First-principles data

| Crystal | Symmetry | System | Method | Remark | Highest phonon wavenumber at q = 0 (without LO–TO splitting) [cm^-1] |
|---|---|---|---|---|---|
| tetragonal Al3NiCoRu | P4mm, tetragonal | (110)-plane biaxial strain: -2% | HSE06 | without LO-TO splitting | 443 |
| rhombohedral ScSbFe2O6 | R3, rhombohedral | - | r2SCAN | not the ground state; without LO-TO splitting | 645 |
| orthorhombic Ga2Ru | Fddd, orthorhombic | under 3 GPa pressure | r2SCAN | without LO-TO splitting | 300 |
| tetragonal SnPb3Se4 | P4/mmm, tetragonal | - | HSE06 | without LO-TO splitting | 143 |
| trigonal Ca3SSe2 | P-3m1, trigonal | under 2 GPa pressure | r2SCAN | without LO-TO splitting | 301 |
| AgAuCl4 | C2/c | +2% biaxial strain in the (001) plane | PET-OMAD-S+D3(BJ) (machine-learned potential) | without LO-TO splitting | 349 |
| HgCd4SeTe4 | R3m | +1.5% biaxial strain in the (0001) plane, other dimensions held | SevenNet-l3i5 (machine-learned potential) | without LO-TO splitting | 161 |
| AuSbF6 | R-3 | - | PBEsol | without LO-TO splitting | 575 |
| TiS2 | P42/mnm | at 6 GPa | r2SCAN | without LO-TO splitting | 438 |
| tetragonal lithium potassium tungstate (KLiWO4) | I-4, tetragonal | - | LDA | doubtful: it relaxed to a cell whose proportions differ from the given one's by over 8%; without LO-TO splitting | 952 |
| InAl5AsSb5 | P3m1 | +1.5% biaxial strain in the (11-20) plane | r2SCAN | without LO-TO splitting | 349 |
| cubic AgAuZrMg | F-43m, cubic | - | r2SCAN | without LO-TO splitting | 237 |
| cubic Co3HfB | Pm-3m, cubic | - | MACE-MPA-0 (machine-learned potential) | without LO-TO splitting | 631 |
| Ga6AlAsSb6 | Imm2 | -1% uniaxial strain along [100] | HSE06 | without LO-TO splitting | 333 |
| tetragonal V2ZrN | P4/nmm, tetragonal | - | r2SCAN | without LO-TO splitting | 520 |
| Na2CdSiSe4 | I-42m | - | r2SCAN+D3(BJ) | without LO-TO splitting | 409 |
| tetragonal NiRhZn4 | I4/mmm, tetragonal | - | HSE06 | without LO-TO splitting | 288 |
| trigonal In6P3AsSb2 | P3m1, trigonal | -1% uniaxial strain parallel to [1-100] | PBEsol | without LO-TO splitting | 313 |
| monoclinic PtS2Cl2 | C2/m, monoclinic | +2.4% uniaxial strain parallel to [010] | rev-vdW-DF2 | without LO-TO splitting | 431 |
| Ni5GeAs | P4/mmm | - | PBEsol | without LO-TO splitting | 309 |
| tetragonal YSbO4 | I4_1/a, tetragonal | - | r2SCAN+D3(BJ) | without LO-TO splitting | 739 |
| monoclinic NiCo2Si3P6 | C2, monoclinic | (010)-plane biaxial strain: +2.4% | r2SCAN | without LO-TO splitting | 515 |
| B2 PdLi | - | (111)-plane biaxial strain: +3% | HSE06 | without LO-TO splitting | 383 |
| MoHf2C3 | P3m1 | - | HSE06 | without LO-TO splitting | 716 |
| monoclinic YAg5Ba2Se5S | Cm, monoclinic | - | PBEsol | without LO-TO splitting | 242 |
| rhombohedral AlGa4P3As2 | R3m, rhombohedral | - | PBEsol | without LO-TO splitting | 439 |
| rhombohedral LiScS2 | R-3m, rhombohedral | - | r2SCAN | without LO-TO splitting | 598 |
| rhombohedral InSbO2 | R-3m, rhombohedral | - | LDA | without LO-TO splitting | 522 |
| cubic Mo5Ti3 | Im-3m, cubic | - | PBEsol | without LO-TO splitting | 275 |
| rhombohedral Sn5S2Se2Te | R3m, rhombohedral | +2.4% (10-10) biaxial strain, out-of-plane dimension fixed | PBEsol | without LO-TO splitting | 201 |
| tetragonal Sc2CuAgSe4 | I-4, tetragonal | under 4 GPa pressure | r2SCAN | without LO-TO splitting | 313 |
| rhombohedral AlZn3Mg2 | R-3m, rhombohedral | (0001)-plane biaxial strain: +0.8% | PBEsol | without LO-TO splitting | 348 |